Simulation summary

With r2SCAN-D4/SMD//B3LYP-D4, we obtain for the OH⁻ pathway for Si–N cleavage of the SiO_xN_y model cluster Si(OSiH3)(NH2)2-NHSiH3 in water (3 further explicit waters, etchant at 1 mol/L, associative path) (remark: this method missed its lab check; in ωB97M-V/SMD it lies below a neighboring minimum, so is no barrier from that side) a ΔG(separated reactants → Si-N cleavage TS3) at 25 °C of 44.3 kJ/mol.
With HSE06, we obtain for C on Sb's site in AlSb in F-43m a nearest-neighbour C–Al distance, charge state -1 of 2.06 Å and a C dopant offset from the lattice site at q = -1 of 0.01 Å.
With LDA, we obtain for polar orthorhombic (Pca21) Hf0.5Zr0.5O2 with Ce on 6.25% of the cation sites ((111) film at -2% biaxial strain, one quasi-random Hf15Zr15Ce2O64 cell) (remark: not checked against measurements) a mean static dielectric constant at fixed strain of 23.3, an out-of-plane static dielectric constant at fixed strain of 24.4, a one third of the trace of the optical dielectric tensor of 5.51, a static relative permittivity ε_r along the long axis a at constant strain of 20.2, a clamped static relative permittivity along b of 24.8 and a polar-axis (c) static dielectric constant, strain-clamped of 24.8.
Calculations on monoclinic P21/c HfO2 with 6.25% cation-site Cd doping and 3.12% of O sites vacant for charge compensation (stress-free, one quasi-random Hf30Cd2O62 cell) with r2SCAN+rVV10 yield a density ρ of 9.870 g cm⁻³ and an effective polar phonon frequency ω_eff of 340 1/cm.
With r2SCAN+rVV10, we obtain for wurtzite Al0.75Sc0.25N alloyed with B at 12.5% of the cation sites (stress-free, one quasi-random Al30Sc12B6N48 cell) (remark: not checked against measurements) a lattice parameter a of 3.199 Å and a unit-cell parameter c of 4.857 Å.
With r2SCAN+rVV10//rev-vdW-DF2, we obtain for the conversion of adsorbed Nb(CH3)3Cl2 and adsorbed SiH3 into adsorbed Nb(CH3)3Cl and adsorbed SiH3Cl on Si-terminated NbSi2(10-12) (remark: this method puts whole depositions too far uphill) an energy of reaction with all species adsorbed separately of -0.10 eV.
With transition-state theory on ωB97M-V//r2SCAN+rVV10, we obtain for the reaction Ru(acac)2(CO)2 → Ru(acac)2(CO)* + CO (Ru(acac)2(CO)2 = bis(acetylacetonato)dicarbonylruthenium) on β-Si3N4(0001) with surface group densities of 6.0 nm⁻² (OH) and 6.0 nm⁻² (NH) (1.50 nm² cell, gas at 10 Pa) (remark: r2SCAN+rVV10 missed its lab check on sticking probabilities; a lower path may exist; the saddle may be that of another motion; the slab has a lower form; with estimated vibrations) a common logarithm of the net per-site reaction rate in s⁻¹ at 150 °C, competition from other reactions ignored of -13.0, a common logarithm of the net per-site reaction rate in s⁻¹ at 250 °C, competition from other reactions ignored of -11.0, a common logarithm of the net per-site reaction rate in s⁻¹ at 350 °C, competition from other reactions ignored of -9.7 and a common logarithm of the net per-site reaction rate in s⁻¹ at 450 °C, competition from other reactions ignored of -8.6.
With rev-vdW-DF2, we obtain for the band of the rock of CH3 bonded to C (the lower in wavenumber of 2 such; 2 modes per cell) at the reacting site after the step O-H* + Hf(MeCp)2Me(OMe) → O-Hf(MeCp)2(OMe)* + CH4 on hydroxylated α-Al2O3(0001) (15.3 bridging OH/nm²) (1.4 nm² cell) (remark: not checked against measurements; the product may have lower forms) an absolute IR intensity A per cell (E-field perpendicular to the surface) of 0.1 km/mol.
Calculations on rutile-phase TiO2 containing 2 Al in place of Ti and 1 vacant O site per 8 formula units (lowest arrangement found, (110) film strained 50% of the way to the lattice of IrO2, space group Cm) with r2SCAN+rVV10 (remark: not checked against measurements) yield a computed band gap E_g of 2.56 eV.
With ωB97M-V//ωB97X-D3(BJ), we obtain for gaseous CoH2Cl (name: chlorodihydridocobalt) a H 1s contribution to the orbital occupied by the extra electron at the optimized anion geometry of 73 %, a Co 3d contribution to the orbital occupied by the extra electron at the optimized anion geometry of 14 %, a Cl 3p contribution to the orbital occupied by the extra electron at the optimized anion geometry of 8 %, a weight of the relaxed anion's excess-electron orbital outside the span of the occupied free-atom shells of 5 % and a root-mean-square radius of the excess electron's orbital at the optimized anion geometry of 1.9 Å.
With r2SCAN-D4/SMD//B3LYP-D4, we obtain for the aqueous cleavage of the Si-H bond of SiH-H on an edge of a ten-atom cage cut from silicon and capped with H, as on a (100) face (a cluster model of silicon) by OH⁻ (3 further explicit waters, etchant at 1 mol/L, associative path) (remark: this method missed its lab check; the change with temperature is unreliable) a log10 of the reaction rate per bond in 1/s from the Eyring equation at 80 °C with 1 M etchant of 1.8.
Calculations on a single Mo adatom on a pseudomorphic W bilayer on Mo(110) with transition-state theory on RPBE with r2SCAN+rVV10's prefactor (remark: not checked against measurements; the added element's arrangement is assumed) yield a jump rate per path along the easiest diffusion direction at 25 °C of 0.27 s⁻¹, a jump rate per path along the easiest diffusion direction at 100 °C of 100 s⁻¹, a jump rate per path along the easiest diffusion direction at 250 °C of 91000 s⁻¹ and a jump rate per path along the easiest diffusion direction at 400 °C of 3.9e+06 s⁻¹.
Calculations on the reaction [C4H10O3P]* + Ru(tmm)(CO)3 → [C4H10O3P]Ru(tmm)(CO)2* + CO (Ru(tmm)(CO)3 = tricarbonyl(trimethylenemethane)ruthenium) at a full inhibitor layer of butylphosphonic acid (bound by BuPO3H2 + OH* → PC4H10O3* + H2O; 0.7 per nm²) on methylated amorphous SiO2 (a model of SiOCH), with 2.8 Si-CH3 and 1.4 OH per nm² (1.45 nm² cell, gas at 10 Pa) with transition-state theory on r2SCAN+rVV10 (remark: not checked against measurements; an unconfirmed saddle; one patch of a glass that a learned potential made; the slab may have a lower form; with estimated vibrations) yield a log10(A / s⁻¹) for the reaction from the adsorbed state at 250 °C of 13.1 and a log10 k_fwd (k_fwd in s⁻¹, adsorbed reactant) at 250 °C of -5.3.
With ωB97M-V//ωB97X-D3(BJ), we obtain for the gas-phase dissociation GeF4(NHMe2)⁺ (in loosely held pieces) → GeF3(NHMe2)⁺ + F (remark: not checked against measurements) an energy change on dissociation at 0 K of 2.87 eV.
Calculations on ZB Al0.83Sc0.17N containing 4.17% yttrium (cation basis) (stress-free, one quasi-random Al38Sc8Y2N48 cell) with r2SCAN (remark: not checked against measurements) yield a relative energy with respect to the wurtzite phase of 83.1 meV per formula unit.
With RPBE, we obtain for an Au adatom on Ru(0001) (unreacted with the surface) (remark: the same calculation in r2SCAN+rVV10 missed its lab check) an energy gain on adsorption of an isolated atom, E(slab) + E(free atom) − E(adatom/slab) of 2.75 eV.
Calculations on the dissociation of adsorbed SiCl into adsorbed Cl and Si on Rh(211) with harmonic transition-state theory on r2SCAN+rVV10//rev-vdW-DF2 (remark: the same calculation in rev-vdW-DF2 missed its lab check on barriers; the slab's lower magnetic state isn't used) yield a decadic logarithm of the forward rate coefficient in s⁻¹ at 200 °C of 7.0, a decadic logarithm of the forward rate coefficient in s⁻¹ at 300 °C of 7.9, a decadic logarithm of the forward rate coefficient in s⁻¹ at 400 °C of 8.6 and a log10 of the reverse rate constant in s⁻¹ at 300 °C, per site at unit coverages of 4.5.
With rev-vdW-DF2, we obtain for NH3(ads) → NH2(ads) + H(ads) on acetylacetonate-covered Ir(111) (3.1 ligands/nm²) (1.61 nm² cell, acac: acetylacetonate) (remark: not checked against measurements; the layer rearranges into a higher form than its reference, and a lower one may exist; the layer rearranges into a lower form than its reference; the layer has a lower arrangement that the search missed; the search may have missed a lower arrangement of the layer) an energy of reaction with all species adsorbed separately of 0.76 eV.
Calculations on a single gas-phase pair of neutral Ne and Ru atoms (lowest electronic state found) with scalar-relativistic r2SCAN yield a HOMO energy at 0.5 Å of -5.20 eV, a HOMO energy at 0.6 Å of -5.26 eV, a HOMO energy at 0.7 Å of -5.03 eV, a HOMO energy at 0.8 Å of -4.65 eV, a HOMO energy at 0.9 Å of -4.28 eV and a HOMO energy at 1 Å of -4.48 eV.
Calculations on the aqueous cleavage of the Ge-Si bond of GeH-Si at a corner of a ten-atom cage cut from silicon and capped with H, as on a (111) face, with Si elsewhere (a cluster model of SiGe) by HF (3 further explicit waters, etchant at 1 mol/L, direct path with no adduct) with PBE0-D3(BJ)/SMD//B3LYP-D4 (remark: this method missed its lab check; the change with temperature is unreliable; ωB97M-V's barriers for Ge and SiGe are far above those from measured etch rates) yield a log10 of the reaction rate per bond in 1/s from the Eyring equation at 80 °C with 1 M etchant of -16.0.
Calculations on the He interstitial at a (110) APB in GaP in F-43m (after sliding sideways from the ideal structure, charge 0, relative to its lowest site in the bulk) with PBEsol on rescaled r2SCAN geometries (VASP) (remark: not checked against measurements) yield a site energy at 0.9 Å from the fault center with 3 Ga and 1 P neighbors of 0.008 eV and a relative energy of the site adjacent to 4 gallium atoms at a distance of 2.9 Å from the middle of the fault of -0.028 eV.
Calculations on the recoil ejection of H from the surface of clean W(110) surface after addition of 28.3 H/nm² (kick along the outward normal to the H atom, which has 1 H-W bond to the surface and is outermost, 0.85 nm² cell at 0 K, one trajectory after a recoil of 2.563 eV) with r2SCAN molecular dynamics yield an increase in potential energy at t = 2.6 fs of 0.94 eV, an increase in potential energy at t = 6.39 fs of 1.99 eV, an increase in potential energy at t = 12.83 fs of 2.30 eV, an increase in potential energy at t = 22.17 fs of 2.31 eV and an increase in potential energy at t = 31.54 fs of 2.31 eV.
With r2SCAN+rVV10, we obtain for pseudomorphic ruthenium on copper (110) (3 monolayers) a work function Φ of 4.54 eV, a minimum first-layer–substrate Cu distance of 2.62 Å, an average Bader charge of the first-layer atoms of -0.03 e, a size of the outermost atomic layer's Hirshfeld spin moment, per atom of 0.00 Bohr magnetons and a first moment of the top layer's d-projected DOS relative to E_F of -1.58 eV.
Calculations on wurtzite AlN with 25% Mg and 12.5% Ta on the cation sublattice ((0001) film at +2% biaxial strain, one quasi-random Al30Mg12Ta6N48 cell, single domain) with r2SCAN (remark: not checked against measurements) yield a stiffness coefficient C11 of 283 GPa, a stiffness coefficient C12 of 109 GPa, a stiffness coefficient C13 of 109 GPa, a stiffness coefficient C33 of 175 GPa and a stiffness coefficient C44 of 105 GPa.
With HSE06, we obtain for a F–F defect pair (F(O)–F(i)) in ZnGaInO4 in P2/m (with its cations ordered, in its lowest form at each charge) (remark: the supercell may bias an open shell's anisotropy; not checked against measurements) a thermodynamic transition level ε(+2/+1) relative to the valence band maximum at a hydrostatic volumetric strain of -1.5% of 0.092 eV, a thermodynamic transition level ε(+2/+1) relative to the valence band maximum at a hydrostatic volumetric strain of +1.5% of 0.201 eV, an ε(+2/+1) − E_VBM at -2% biaxial (001) strain of 0.215 eV, an ε(+2/+1) − E_VBM at +2% biaxial (001) strain of 0.050 eV, a (+2/+1) charge transition level above the VBM at -1% strain under uniaxial stress along [100] of 0.140 eV and a (+2/+1) charge transition level above the VBM at +1% strain under uniaxial stress along [100] of 0.157 eV.
With r2SCAN ΔSCF on r2SCAN+rVV10 geometries, we obtain for a C atom (bonded to H, 2 C and Ru; one of 5 alike) of intact adsorbed (2,4-dimethylpentadienyl)(ethylcyclopentadienyl)ruthenium on hydroxylated monoclinic HfO2(-111) surface (2.3 terminal OH/nm², 2.3 bridging OH/nm²) (coverage 0.76 per nm²) (remark: not checked against measurements) a core-level C 1s binding-energy shift (relative to C bonded to H, 2 C and Ru in gaseous Ru(EtCp)(dmpd), 1.43, 1.43 and 2.19 Å from its heavy neighbours) of 0.03 eV, an initial-state part of the C 1s shift (relative to C bonded to H, 2 C and Ru in gaseous Ru(EtCp)(dmpd), 1.43, 1.43 and 2.19 Å from its heavy neighbours) of 0.81 eV and a final-state (screening) part of the C 1s shift (relative to C bonded to H, 2 C and Ru in gaseous Ru(EtCp)(dmpd), 1.43, 1.43 and 2.19 Å from its heavy neighbours) of -0.78 eV.
With harmonic transition-state theory on rev-vdW-DF2, we obtain for the elementary step cyclo[CH(CH2CH3)CH2CH2CH2CH2]_ads → cyclo[C(CH2CH3)CH2CH2CH2CH2]_ads + H_ads at the Si-terminated CoSi2(111) surface (remark: this method missed its lab check on barriers) a decadic logarithm of the forward rate coefficient in s⁻¹ at 200 °C of 0.8, a decadic logarithm of the forward rate coefficient in s⁻¹ at 300 °C of 2.8, a decadic logarithm of the forward rate coefficient in s⁻¹ at 400 °C of 4.3, a log10 of the reverse rate constant in s⁻¹ at 300 °C, per site at unit coverages of 3.8 and a log10 of the reaction probability per gas-surface collision at 300 °C of -9.5.
Calculations on interstitial hydrogen in amorphous indium gallium zinc oxide (In:Ga:Zn = 1:4:1) (174-atom sample no. 4) with r2SCAN (remark: a learned potential made the glass; not checked against measurements) yield a ⟨E⟩ over all O sites minus E of the most stable configuration found, charge state +1 of 1.17 eV and a spread (standard deviation) of the site energies over all O sites, charge state +1 of 0.41 eV.
Calculations on Cl-atom loss on electron ionization of gaseous AlCl2(NC4H8) (products: AlCl(NC4H8)⁺ + Cl + 2 e⁻) (ligand: pyrrolidino) with CCSD(T)//ωB97X-D3(BJ) (remark: not checked against measurements) yield a thermochemical threshold E_th(0 K) of 12.07 eV.
With LAK with a full core hole on r2SCAN geometries, we obtain for an O atom (of a hydroxyl; neighbours In at 2.12 Å (which has 6 O), Zn at 2.15 Å (5 O), In at 2.34 Å (6 O); H at 1.005 Å; 1.0 Å from the defect) at interstitial H (charge +1; as a hydroxyl; nearest metals In at 2.5 Å, In at 2.7 Å, In at 2.8 Å, Zn at 2.8 Å and In at 2.9 Å) in a-In–Ga–Zn–O with cation ratio In:Ga:Zn = 2:1:2 (1 eV broadening, energy scale calibrated to ZnO's measured peak) (remark: not checked against measurements; a learned potential made the glass; includes a lasting rearrangement of the glass) an absolute height of the 1st of 3 peaks in the oxygen K-edge absorption spectrum of 0.62 Mb, an O K-edge XANES peak height (absolute cross section, 2nd of 3 peaks) of 0.93 Mb and an oxygen K-edge X-ray absorption cross section at peak 3 of 3 of 0.99 Mb.
With r2SCAN, we obtain for an O atom (bonded to 1 In and 3 Zn; 3.12 Å from the defect) at an O vacancy holding one H (charge -1; as H on metal; the missing O was bonded to 1 Ga and 3 Zn; nearest metals Zn at 1.4 Å, Zn at 1.4 Å, Zn at 1.6 Å, Zn at 3.4 Å and Zn at 3.4 Å) in amorphous In-Ga-Zn oxide (In:Ga:Zn = 1:3:6) (remark: not checked against measurements; a learned potential made the glass; metals trap two of the electrons, and in HSE06 such forms are almost never as stable as charge +1; without the cell's charged background, about 0.2 eV higher per unit of positive charge; with the core hole its sign may differ) an initial-state O 1s core-level binding energy shift relative to the O average in the defect-free film of -0.03 eV and an initial-state chemical shift of the O 1s XPS binding energy from the same atom's defect-free value of -0.07 eV.
With r2SCAN with semicore states, we obtain for an O atom (bonded to 4 Zn at 1.95 to 2.06 Å) in a-GaZnO (Ga:Zn = 1:5) (defect-free, quenched sample 2) (remark: such values missed their lab check; a learned potential made the glass) a C_Q (e²qQ/h) of ¹⁷O of 1.52 MHz.